formula & symmetry & system & method & nearest-neighbour Sn–O distance, charge state +2 [angstrom] & distance of the Sn atom from the lattice site, charge +2 [angstrom] \\
\hline
rhombohedral barium titanium oxide & R3m & point defect $\mathrm{Sn_{Ba}}$ & r2SCAN meta-GGA & 2.04 & 0.87 \\